{"compound": "reduced-density amorphous InGaZnO4 (ρ = 5.24 g cm⁻³)", "system": "Ga atom (bonded to 4 O at 1.82 to 1.87 Å) (the highest in coupling of 3 such), quenched structure 4, no defects", "method": "LAK on r2SCAN geometries", "remark": "such values missed their lab check; a learned potential made the glass", "C_Q (e²qQ/h) of ⁷¹Ga [MHz]": 25.6}